HSE06 hybrid DFT predicts that Cs3Zr2I9 (P63/mmc) has a theoretical bandgap energy of 1.16 eV.

HSE06 hybrid DFT predicts that Al2WO6 (Pbcn) has a theoretical bandgap energy of 4.02 eV.